1. Gd2S3-type Y2O3 in Pnma: DFT-r2SCAN modulus of elasticity in shear 74 GPa, Young's modulus E 193 GPa; vs lab value: Y2O3 (Ia-3): shear modulus = 67 GPa; Y2O3 (cubic, Ia-3): Young's modulus = 173 GPa
2. pyrochlore Lu$_{2}$V$_{2}$O$_{7}$: r²SCAN+U Young's modulus E 263 GPa
3. L12 Fe3Pt in Pm-3m, (221) surface: DFT-r2SCAN E$_{surf}$ 2.14 J m⁻²
4. BaInO$_{3}$ in Pm-3m, (211)-oriented surface: DFT-r2SCAN E$_{surf}$ 0.84 J m⁻²